Computed values

* OH-terminated a-MoO3 (4.1 OH/nm²) as a model for molybdenum native oxide, HfCl4 adsorbed on a full inhibitor layer of 3-hexyne (bound by hexyne + H* → C6H11*; 2.7 per nm²), less one molecule per cell,, 1.46 nm² cell, gas at 10 Pa: transition-state theory on r2SCAN+rVV10 (remark: not checked against measurements; one patch of a glass that a learned potential made; with estimated vibrations) log10 of the equilibrium fractional coverage by the intact molecule, ignoring reactions (250 °C) -3.2